Calculated properties

| formula | system | method | remark | mean length of the stretching bonds [Å] |
|---|---|---|---|---|
| α-cristobalite SiO2(101) with a single-silanol density of 4.9 nm⁻² | band of the O-H stretch of weakly hydrogen-bonded OH bonded to Si (the higher in wavenumber of 2 such; one mode per cell) at the reacting site before the step O-HfI3* + H2S → O-HfI2(SH)* + HI (earlier: HfI4 binds at O-H and loses I as HI), 1.6 nm² cell | rev-vdW-DF2 | - | 0.974 |
| clean 2×1-reconstructed Si(001) surface | band of the Si-Cl stretch of Cl bonded to Si (one mode per cell) at the reacting site after the step SiH3Cl(g) → SiH2Cl* + H* (at the two atoms of one dimer (bare Si and bare Ge)), 2.4 nm² cell | PBEsol | the product may have lower forms | 2.076 |
| amorphous InGaZnO4 with 6.9 OH/nm² | band of the Ga-O stretch of OH bonded to Ga and Hf (one mode per cell) at the reacting site after the step O-H* + HfCl4 → O-HfCl3* + HCl, 1.2 nm² cell | PBEsol | one small patch, and a learned potential made the glass; the product may have lower forms | 1.923 |